| Crystal | Space group | Method | Remark | Result | lab value |
|---|---|---|---|---|---|
| boron nitride | F-43m, no. 216 | SCAN | - | modulus of elasticity in shear (isotropic) 407 GPa; isotropic Young's modulus 907 GPa; ν_iso 0.114; elastic tensor component C11 830 GPa; elastic tensor component C12 173 GPa; elastic tensor component C13 173 GPa | shear modulus = 409 GPa (cubic), Young's modulus = 846 GPa (cubic, 298 K), Poisson's ratio = 0.12 (cubic), C11 = 820 GPa (cubic, 298 K), C12 = 190 GPa (cubic (c-BN)) |
| Bi2Mo2O9 | P21/c | RPBE | without LO-TO splitting | top zone-centre optical mode 915 1/cm | - |
| LaVI5O16 | P21/c | r2SCAN+D3 | - | heat of formation -1.06 eV per atom | - |
| BaTm2CuO5 | Pnma | LDA | of the electrons alone, at long wavelengths | refractive index 2.95; optical birefringence 1.05 | - |